First-principles data

With AM05, we obtain for TaNbAsO₇F (Amm2) (at the lattice parameters of TaNbSbO₇F) a density of states N(E) averaged over approximately E_F ± 0.4 eV of 0.216 states/eV per atom.
Calculations on CoRuCuAl₂ (P4mm) with r2SCAN+rVV10 yield a density of states N(E) averaged over approximately E_F ± 0.2 eV of 0.652 states/eV per atom.
Calculations on Al₂NP (Pmn2₁) with DFT-r2SCAN (remark: doubtful) yield an electron band mass of 0.29 mₑ.
Calculations on Ti2PbN (R-3m) with RPA@r2SCAN yield an enthalpy of formation of -0.92 eV atom⁻¹.